Simulation summary

Task: estimate the r2SCAN result for a (10-11)-oriented hexagonal Hf$_5$GaGe$_3$ surface [P6$_3$/mcm].
Answer: surface energy 1.8 J m-2

Task: estimate the HSE06 result for triclinic Pt$_2$Sc$_{23}$Ga$_7$O$_{48}$ [P1].
Answer: cell volume per atom 11 Å³ per atom

Task: estimate the HSE06 result for TlI-type silver(I) chloride [Cmcm].
Answer: calculated band gap 1.9 eV
Measurements on AgCl (phase not stated) find a band gap of 3.2 eV (50 K).

Q: What does the study of adsorption in HSE06 (starting from r2SCAN's structures) give for a (0001)-oriented rhombohedral lutetium(III) selenide surface [R-3c]?
A: The HSE06 adsorption energy of S is 1.36 eV.

Task: estimate the r2SCAN result for trigonal Ba$_2$Sr$_4$NiCoFeMo$_3$O$_{18}$ [P3].
Answer: formation energy -2.5 eV per atom

Task: estimate the r2SCAN result for RbTa8C4Se8 [P-3m1].
Answer: formation energy -1.0 eV per atom

Task: estimate the r2SCAN result for rhombohedral Ni$_3$Ga$_3$Al [R3m].
Answer: cell volume per atom 13 Å³ per atom

Task: estimate the r2SCAN result for trigonal Ba$_2$C$_6$O [P-3m1].
Answer: ρ$_{calc}$ 4.66 g/cm3, formation energy ΔE$_{cp}$ relative to the most competing phases 41 meV/atom, cohesive energy of the solid 6.53 eV per atom and density of states at the Fermi level 0.16 per eV per atom